## ordered Sn₀.₂₅Ge₀.₆₂₅Si₀.₁₂₅ in R3m, neutral Ge-on-Sn antisite defect (Ge(Sn)) (next to 4 Ge), 32-atom host supercell, chemical potentials taken from the elemental phases
PET-OMAD-S (machine-learned potential) results
defect formation energy: -0.12 eV

## TiSi2-type titanium digermanide, (001) surface plane, 10.9 Å thick film
LDA results
density of states within about 0.2 eV of the Fermi level: 0.766 states/eV per atom

## Nb1 Se4 W1 in P6̄m2
GFN1-xTB (tight binding) results
density of states within about 0.4 eV of the Fermi level: 0.548 states/eV per atom

## B2 Mg1 O6 Sr2 in C2/m, (100) surface plane, 4.0 Å thick film
r2SCAN+rVV10 results
ionization potential: 4.29 eV